Computed values

* Cs2AgCu2F7 [I4/mmm, no. 139]: r2SCAN meta-GGA cell volume per atom 16.0 Å^3/atom
* Hf5ZrN3 [C2/m, no. 12]: r2SCAN meta-GGA calculated energy gap including spin-orbit interaction 0.00 eV